First-principles data

| compound | symmetry | functional | result |
|---|---|---|---|
| TmAu₄ intermetallic | I4/m | r2SCAN meta-GGA | intensity reflection coefficient at 450 nm 56 %; intensity reflection coefficient at 550 nm 60 %; intensity reflection coefficient at 633 nm 60 %; intensity reflection coefficient at 650 nm 60 % |
| lanthanum titanium gold germanide (La₂TiAu₃Ge₄) | P4̄m2 | r2SCAN meta-GGA | ⟨V_Bader⟩(La) 22.5 Å³; ⟨V_Bader⟩(Ti) 12.8 Å³; ⟨V_Bader⟩(Au) 24.4 Å³; ⟨V_Bader⟩(Ge) 19.8 Å³ |
| La₈CoIr₂ intermetallic | C2/m | r2SCAN meta-GGA | mean atomic volume 32.8 A^3/atom |
| magnesium scandium hafnium nitride (MgSc₂Hf₃N₆) | C2/m | r2SCAN meta-GGA | unscreened Drude ħω_p 5.36 eV; lowest bare plasma energy over all polarisations 5.12 eV; lowest plasmon frequency 2.13 eV; width of the transparency window above the plasmon 0.94 eV; negative of the ratio of the real to the imaginary part of the permittivity at 633 nm 1.7; solar absorptance of an opaque sample 41 % |
| CrB-type manganese monoboride | - | r2SCAN meta-GGA | 3d-projected local density of states at the Fermi level per eV per manganese atom 0.52; 2p-projected local density of states at the Fermi level per eV per boron atom 0.078 |
| NdAuPb | P63/mmc | r2SCAN meta-GGA | density of states at the Fermi level 0.34 per eV per atom |
| rubidium silver thorium chloride (RbAg₂ThCl₈) | P1̄ | r²SCAN+rVV10 shifted to the HSE06 gap | high-frequency relative permittivity 17.5; index of refraction at 589 nm 1.56; Δn(λ → ∞) 4.766; Δn at 589 nm 1.015; direct absorption onset at α = 1 μm⁻¹ 0.45 eV; theoretical offset of the absorption onset above the band gap 0.00 eV |
| Rb3At2Br | Immm | r²SCAN + spin-orbit coupling | spin splitting of the valence band 0.00 meV; spin-splitting coefficient α_VB 0.00 eV Å; spin-splitting energy ΔE (CB) 0.00 meV; conduction-band spin-splitting coefficient α 0.00 eV Å |